At the level of a mean-field microkinetic model on RPBE//rev-vdW-DF2 (worse than guessing on published processes), thermal atomic layer deposition of Mo on Mo(321) from Mo(CO)6 and H2, with Mo(CO)6 dosed first (doses: 10 Pa for 2 s then 100 Pa for 10 s, with 5 s purges) (remark: this model missed its lab check; every site acts as a step edge in the model; the model has no sink for the precursor's carbon, so any that stays limits growth; saturation is unsure, as dense layers rebuild the surface; self-limited growth, with solid Mo2C favoured; the precursor alone deposits more if its residues can form a compound; not yet steady; growth that counts as self-limited may still rise with the dose) shows a net Mo deposition per ALD cycle at 200 °C of 7.9 atoms/nm².